DFT results

formula & system & theory & remark & result \\
\hline
clean TiSi$_2$(001) with the C54 structure & Hf(NO3)4 adsorbed, supercell area of 1.57 nm² & transition-state theory on optB88-vdW//r²SCAN+rVV10 & not checked against measurements; a lower, reacted state exists; a structure isn't fully relaxed; includes a rearrangement of the surface; its electronic state is in doubt; the slab has a lower form & activation energy of non-dissociative desorption at 250 °C (Arrhenius) 3.93 eV; lg(k$_{des}$/s⁻¹), molecular desorption, T = 150 °C -27.2; lg(k$_{des}$/s⁻¹), molecular desorption, T = 250 °C -18.2; lg(k$_{des}$/s⁻¹), molecular desorption, T = 350 °C -12.2; lg(k$_{des}$/s⁻¹), molecular desorption, T = 450 °C -7.8 \\
gaseous HfF2(OH) & name: difluoro(hydroxo)hafnium & ωB97M-V without VV10//ωB97X-D3(BJ) & - & total dipole moment 2.56 D \\
Sr-doped tetragonal (P42/nmc) HfO$_2$ with Sr on 6.25% of cation sites and compensating vacancies on 3.12% of O sites & in-plane lattice fixed to the polar phase's (111) plane at 0% biaxial strain, most stable orientation of this phase, one Hf$_{30}$Sr$_2$O$_{62}$ special quasirandom structure & r²SCAN+rVV10 & the tetragonal cell is distorted, and is tetragonal only on average & effective number of nearest neighbors of Sr 7.4; mean bond length around Sr 2.497 Å; effective number of nearest neighbors of Hf 6.7; mean bond length around Hf 2.135 Å; effective number of nearest neighbors of O 3.4; mean bond length around O 2.142 Å \\
amorphous Al2O3 with 7.2 OH per nm² & reaction [C2H5O]* + MoO2Cl2 → Cl* + [C2H5O]MoO2Cl at a full inhibitor layer of ethanol (bound by EtOH + OH* → C2H5O* + H2O; 5.4 per nm²), 1.11 nm² cell & HSE06-D3(BJ)//r²SCAN+rVV10 & not checked against measurements; one patch of a glass that a learned potential made; the separated products may be too high; the slab has a lower form & overall reaction energy, separated reactants to separated products -0.10 eV \\
gas-phase dissociative ionization e⁻ + Ta(NtBu)H3 → Ta(NtBu)H2⁺ + H + 2 e⁻ & - & r²SCAN-D4//ωB97X-D3(BJ) & not checked against measurements & E$_{th}$ (thermochemical, 0 K) 10.31 eV \\
bare Al(111) & Al atom (bonded to 3 Cl, and to Al of the surface) of intact adsorbed AlCl3, coverage 0.91 per nm² & r²SCAN on r²SCAN+rVV10 geometries & - & net Bader charge of the aluminum atom in the ground state 1.50 e; Al Bader charge (core-hole state, incl. hole charge) 1.22 e; ΔN$_{Bader}$ of the adsorbate (core-hole state minus ground state, overestimates charge transfer) 0.96 \\
reaction 2 NiAl(s) + Al(CH3CH(CH2)CH3)3(g) → Ni2Al3(s) + 21/4 C(s) + 27/4 CH4(g) & - & r²SCAN+rVV10//rev-vdW-DF2 & this method missed its lab check, putting depositions too far uphill & electronic contribution to the reaction energy -3.15 eV; ΔG$_{rxn}$ (200 °C, each gas at 1 bar) -6.96 eV; ΔG$_{rxn}$ (300 °C, each gas at 1 bar) -7.66 eV; ΔG$_{rxn}$ (400 °C, each gas at 1 bar) -8.35 eV \\
HF on clean IrO$_2$(110) & coverage 0.83 per nm², reacted: split into F (on Ir) and H (on O), 1 F-H bond opened & rev-vdW-DF2 & the thin slab distorts & shortest F(adsorbate)-Ir(surface) bond length 1.95 Å \\